SCAN+rVV10 run on VNbRh6 (space group P4/mmm) finished: density of states within about 0.2 eV of the Fermi level = 0.470 states/eV per atom
r²SCAN+D3(BJ) run on VReS3Te (space group P3m1, trigonal) (remark: doubtful: a missing or small moment may come from starting with too little spin, or none) finished: density of states within about 0.2 eV of the Fermi level = 0.780 states/eV per atom
r2SCAN run on Nb3CoAl3Ga2 (space group P-62m, hexagonal), lattice fixed to that of Nb3CoAl3Si2 finished: density of states within about 0.2 eV of the Fermi level = 0.527 states/eV per atom, spin polarisation near the Fermi level = -18.85 %, largest spin moment on one atom = 0.876 μB
HSE06 run on ZrAgGa (space group P-6m2), on the lattice of ZrAgAl finished: density of states within about 0.2 eV of the Fermi level = 0.454 states/eV per atom, mean Fermi velocity = 5.069 10⁵ m/s
HSEsol run on La2PdPt (space group Amm2), on the lattice of La2PdCu finished: density of states within about 0.2 eV of the Fermi level = 0.618 states/eV per atom, mean Fermi velocity = 5.753 10⁵ m/s
LDA run on RuRh4Al5 (space group P4/mmm, tetragonal) finished: density of states within about 0.2 eV of the Fermi level = 0.230 states/eV per atom
r2SCAN run on RuTe5 (space group Cmmm, orthorhombic), pressure: 1.5 GPa finished: density of states within about 0.2 eV of the Fermi level = 0.589 states/eV per atom
vdW-DF3-opt2 run on Ir2PdGa3 (space group P4/mmm, tetragonal) finished: density of states within about 0.2 eV of the Fermi level = 0.263 states/eV per atom
PBEsol run on Ir2ZnGe (space group P4/mmm, tetragonal) finished: density of states within about 0.2 eV of the Fermi level = 0.385 states/eV per atom, shear modulus (Hill average) = 53.95 GPa, Young's modulus (Hill average) = 150.6 GPa, elastic constant C11 = 300.1 GPa, elastic constant C12 = 217.8 GPa, elastic constant C13 = 211.7 GPa
SCAN+rVV10 run on Ba4MgZn (space group P4/mmm, tetragonal) finished: density of states within about 0.2 eV of the Fermi level = 0.985 states/eV per atom
HSE03 run on InGa3BBi5 (space group R3m, rhombohedral) finished: density of states within about 0.2 eV of the Fermi level = 0.101 states/eV per atom
r²SCAN+D3(BJ)+SOC run on AgInSn (space group P42/mmc, tetragonal) finished: density of states within about 0.2 eV of the Fermi level = 0.346 states/eV per atom
PBEsol run on manganese aluminum (MnAl) (space group Pm-3m, cubic), +2% equibiaxial strain in (111) finished: density of states within about 0.2 eV of the Fermi level = 1.050 states/eV per atom, mean Fermi velocity = 2.534 10⁵ m/s, spin polarisation near the Fermi level = -81.33 %, largest spin moment on one atom = 1.857 μB, energy relative to the unstrained cell = 9.981 meV/atom, mean in-plane stress, positive in tension = 6.348 GPa [measured: unstrained MnAl (τ, P4/mmm): ordered moment = 1.94 μB (for Mn)]
r2SCAN run on Ti3Ru4Al (space group Pmmm) finished: density of states within about 0.2 eV of the Fermi level = 0.347 states/eV per atom
LDA run on Ti2SSeTe2 (space group P3m1, trigonal), -3.6% equibiaxial strain in (0001) finished: density of states within about 0.2 eV of the Fermi level = 0.519 states/eV per atom, energy relative to the unstrained cell = 23.60 meV/atom, mean in-plane stress, positive in tension = -4.954 GPa
vdW-DF2 run on PtAgCu2 (space group P4mm, tetragonal), lattice fixed to that of NiAgCu2 (remark: doubtful: it relaxed to a cell whose proportions differ from the given one's by over 8%) finished: density of states within about 0.2 eV of the Fermi level = 0.304 states/eV per atom, mean Fermi velocity = 8.297 10⁵ m/s